{"formula": "Ca5MgSe6", "sg": "P-62m, No. 189", "xc": "PET-OMat-S (machine-learned potential)", "formation energy [eV per atom]": -1.8}